DFT results

| Crystal | System | Method | Remark | Result |
|---|---|---|---|---|
| the gas-phase ion-pair formation e⁻ + MnCl(CO) → Mn(CO)⁺ + Cl⁻ + e⁻ | - | ωB97M-V//ωB97X-D3(BJ) | not checked against measurements | minimum energy thermochemically required for the reaction at 0 K 7.46 eV |
| amorphous In-Ga-Zn-O (In:Ga:Zn = 4:1:1) | In atom (bonded to 6 O; 2.70 Å from the defect) at interstitial H (charge -1; as a hydroxyl; nearest metals In at 2.3 Å, Zn at 2.4 Å, In at 2.6 Å, In at 2.7 Å and In at 3.4 Å) | LAK on r²SCAN geometries | such values missed their lab check, which had only other elements; a learned potential made the glass; it may ionize in a larger cell; metals trap two of the electrons, and in HSE06 such forms are almost never as stable as charge +1; includes a lasting rearrangement of the glass | ¹¹⁵In quadrupole coupling C_Q (eQV_zz/h) 144 MHz |
| Mo/o-Hf0.5Zr0.5O2/Mo stack in short circuit ((001)-oriented Pca2_1 film, (110)-oriented metal) | 8 cation planes thick, ordered alloy, bcc Mo strained to fit the film, abrupt single-domain model, polarization counted from cubic fluorite, with 1/2 O removed and 1/2 N added for each outermost cation at its top interface | TASK on r²SCAN+rVV10 geometries | not checked against measurements; such voltages were far off in lab checks, mostly with the wrong sign | built-in potential Vbi (n-type Schottky barrier at the top electrode minus that at the bottom, at D = 0) -0.11 V |
| the reaction RhCl(PF3)2* + Zn(C2H5)* → Rh(PF3)2* + Zn(C2H5)Cl* on Rh(111) | - | r²SCAN+rVV10//rev-vdW-DF2 | the same calculation in rev-vdW-DF2 missed its lab check; only an estimate, as no saddle converged; the slab's lower magnetic state isn't used; a reactant or product has no intact minimum | ETS − EIS, with the reactants adsorbed separately as the initial state 0.58 eV |